LuCuCd2Se4 in R3m was studied in perturbation theory (r²SCAN), where its high-frequency dielectric constant ε∞ used in the AMSET calculation equals 7.5.

Within r2SCAN meta-GGA, CuMn2Li4As3 in P6_3/mmc is found to have a highest magnetic moment on any atom of 4.05 μ_B, a saturation magnetization of 0.00 T and an energy by which FM order is favored over the best competing order of -326 meV per magnetic atom.

Ga2Ra3Se6 in C2/c was studied in an independent-particle absorption spectrum (r²SCAN+rVV10, shifted to HSE06's gap), where its Δn(589 nm) equals 0.086, its refractive index at 589 nm equals 2.48 and its computed absorption onset offset E_onset − Eg equals 0.25 eV.

Ga7In2Lu3O18 in Cm was studied in r2SCAN meta-GGA, where its computed Eg (direct) equals 2.81 eV.

Within r²SCAN+rVV10, Be2SbI in I-42d is found to have a density of 4.66 g/cm^3, a formation energy with respect to competing phases of 214 meV per atom and an atomization energy per atom of 3.04 eV atom⁻¹.

Mg4KAs3 in R-3m was studied in r²SCAN+rVV10, where its V/N equals 24.8 Å^3/atom.

Within HSE06 hybrid DFT, Hg2PO3F in Cm is found to have a computed bandgap of 3.45 eV.

Within r2SCAN meta-GGA, CaLi5 in P6/mmm is found to have a ΔHf of 0.02 eV atom⁻¹.

SrCa2Sc6O12 in P-3 was studied in HSE06, of the electrons alone, at long wavelengths, where its Δn equals 0.038 and its index of refraction equals 1.976.

Within r2SCAN meta-GGA, MgCaGe2N4 in I-4 is found to have an electron effective mass for density of states calculations of 0.26 m_0, a lightest principal electron mass of 0.26 m_0, a heaviest principal electron mass of 0.27 m_0, an energy of the next band above the CBM at the same k-point, relative to the CBM of 1.63 eV, a density of states effective mass of holes mdh of 2.43 m_0 and a mh* along the lightest direction of 0.76 m_0.

orthorhombic Ca2Ge was studied in r²SCAN, of the electrons alone, at long wavelengths, where its index of refraction equals 3.580 and its Δn equals 0.192.

Experimentally, As2Te3 (monoclinic, C2/m) has a density of 6 g/cm³ (single crystal, 293 K). β-As2Te3 in R-3m was studied in optB86b-vdW, where its density equals 6.29 g/cm^3 and its formation energy with respect to competing phases equals 6 meV per atom.